formula	space group	system	theory	CBM depth below vacuum [eV]
Br2 F2 Li1 Sb1(100) surface	#31	7.8 Å film	PBE0@PBE	2.9